Calculated properties

We ran scalar-relativistic r²SCAN on an isolated system of one neutral molybdenum atom and one neutral osmium atom (lowest electronic state found, the interaction energy over the bare nuclei's repulsion) (remark: not checked against measurements; lacks spin-orbit coupling, which matters here) and found that its screening function (1.8 Å apart) is -6.55e-05 and its screening function (2 Å apart) is -0.000141.
When an isolated system of one neutral platinum atom and one neutral lead atom (lowest electronic state found, the interaction energy over the bare nuclei's repulsion) is calculated with scalar-relativistic r²SCAN (remark: not checked against measurements), the screening function (1 Å apart) is 0.00420 and the screening function (1.1 Å apart) is 0.00296.
We ran scalar-relativistic r²SCAN on an isolated system of one neutral phosphorus atom and one neutral krypton atom (lowest electronic state found, the interaction energy over the bare nuclei's repulsion) (remark: not checked against measurements) and found that its screening function (1.1 Å apart) is 0.0109, its screening function (1.2 Å apart) is 0.00801, its screening function (1.3 Å apart) is 0.00582, its screening function (1.4 Å apart) is 0.00420, its screening function (1.5 Å apart) is 0.00304 and its screening function (1.6 Å apart) is 0.00221.
We ran scalar-relativistic r²SCAN on an isolated system of one neutral nitrogen atom and one neutral hafnium atom (lowest electronic state found, the interaction energy over the bare nuclei's repulsion) (remark: not checked against measurements) and found that its screening function (0.2 Å apart) is 0.221, its screening function (0.25 Å apart) is 0.168, its screening function (0.3 Å apart) is 0.131, its screening function (0.35 Å apart) is 0.103, its screening function (0.4 Å apart) is 0.0807 and its screening function (0.45 Å apart) is 0.0642.
When an isolated pair of neutral I and Os atoms (lowest electronic state found, the interaction energy over the bare nuclei's repulsion) is calculated with scalar-relativistic r²SCAN (remark: not checked against measurements), the screening function (0.9 Å apart) is 0.00783, the screening function (1 Å apart) is 0.00553 and the screening function (1.1 Å apart) is 0.00392.
We ran scalar-relativistic r²SCAN on an isolated system of one neutral rubidium atom and one neutral palladium atom (lowest electronic state found, the interaction energy over the bare nuclei's repulsion) (remark: not checked against measurements) and found that its screening function (0.3 Å apart) is 0.125, its screening function (0.35 Å apart) is 0.0990, its screening function (0.4 Å apart) is 0.0804, its screening function (0.45 Å apart) is 0.0637, its screening function (0.5 Å apart) is 0.0508 and its screening function (0.6 Å apart) is 0.0342.
When an isolated system of one neutral gallium atom and one neutral iridium atom (lowest electronic state found, the interaction energy over the bare nuclei's repulsion) is calculated with scalar-relativistic r²SCAN (remark: not checked against measurements; lacks spin-orbit coupling, which matters here), the screening function (1.6 Å apart) is 0.000369, the screening function (1.8 Å apart) is 1.47e-05, the screening function (2 Å apart) is -0.000146 and the screening function (2.2 Å apart) is -0.000212.
We ran scalar-relativistic r²SCAN on an isolated system of one neutral sodium atom and one neutral krypton atom (lowest electronic state found, the interaction energy over the bare nuclei's repulsion) (remark: not checked against measurements) and found that its screening function (3 Å apart) is 6.44e-05, its screening function (3.25 Å apart) is 3.95e-05 and its screening function (3.5 Å apart) is 2.32e-05.
We ran scalar-relativistic r²SCAN on an isolated pair of neutral Ar and Co atoms (lowest electronic state found, the interaction energy over the bare nuclei's repulsion) (remark: not checked against measurements; r2SCAN's free Co atom has a configuration that isn't the lowest in CCSD(T)) and found that its screening function (1.4 Å apart) is 0.00230, its screening function (1.5 Å apart) is 0.00157, its screening function (1.6 Å apart) is 0.00108, its screening function (1.8 Å apart) is 0.000526, its screening function (2 Å apart) is 0.000237 and its screening function (2.2 Å apart) is 0.000102.
We ran scalar-relativistic r²SCAN on an isolated system of one neutral molybdenum atom and one neutral lanthanum atom (lowest electronic state found, the interaction energy over the bare nuclei's repulsion) (remark: not checked against measurements; r2SCAN's free La atom has a configuration that isn't the lowest in CCSD(T)) and found that its screening function (1.8 Å apart) is 0.000105, its screening function (2 Å apart) is -9.25e-05 and its screening function (2.2 Å apart) is -0.000159.
We ran scalar-relativistic r²SCAN on an isolated pair of neutral Kr and Cd atoms (lowest electronic state found, the interaction energy over the bare nuclei's repulsion) (remark: not checked against measurements) and found that its screening function (0.3 Å apart) is 0.125, its screening function (0.35 Å apart) is 0.0988, its screening function (0.4 Å apart) is 0.0801, its screening function (0.45 Å apart) is 0.0634, its screening function (0.5 Å apart) is 0.0508 and its screening function (0.6 Å apart) is 0.0345.
We ran scalar-relativistic r²SCAN on an isolated system of one neutral magnesium atom and one neutral tungsten atom (lowest electronic state found, the interaction energy over the bare nuclei's repulsion) (remark: not checked against measurements; lacks spin-orbit coupling, which matters here) and found that its screening function (1.5 Å apart) is 0.00177, its screening function (1.6 Å apart) is 0.00137, its screening function (1.8 Å apart) is 0.000777, its screening function (2 Å apart) is 0.000360, its screening function (2.2 Å apart) is 9.47e-05 and its screening function (2.4 Å apart) is -6.29e-05.
When an isolated system of one neutral palladium atom and one neutral iridium atom (lowest electronic state found, the interaction energy over the bare nuclei's repulsion) is calculated with scalar-relativistic r²SCAN (remark: not checked against measurements; lacks spin-orbit coupling, which matters here), the screening function (1.8 Å apart) is 8.89e-05, the screening function (2 Å apart) is -4.61e-05 and the screening function (2.2 Å apart) is -0.000108.
We ran scalar-relativistic r²SCAN on an isolated system of one neutral lithium atom and one neutral copper atom (lowest electronic state found, the interaction energy over the bare nuclei's repulsion) (remark: not checked against measurements) and found that its screening function (0.07 Å apart) is 0.597, its screening function (0.1 Å apart) is 0.500, its screening function (0.125 Å apart) is 0.437, its screening function (0.15 Å apart) is 0.383, its screening function (0.2 Å apart) is 0.294 and its screening function (0.25 Å apart) is 0.225.
We ran scalar-relativistic r²SCAN on a single gas-phase pair of neutral N atoms (lowest electronic state found, the interaction energy over the bare nuclei's repulsion) (remark: not checked against measurements) and found that its screening function (0.05 Å apart) is 0.722, its screening function (0.07 Å apart) is 0.647, its screening function (0.1 Å apart) is 0.556, its screening function (0.125 Å apart) is 0.491, its screening function (0.15 Å apart) is 0.433 and its screening function (0.2 Å apart) is 0.338.
When an isolated system of one neutral gallium atom and one neutral molybdenum atom (lowest electronic state found, the interaction energy over the bare nuclei's repulsion) is calculated with scalar-relativistic r²SCAN (remark: not checked against measurements), the screening function (2.2 Å apart) is -7.11e-05 and the screening function (2.4 Å apart) is -0.000129.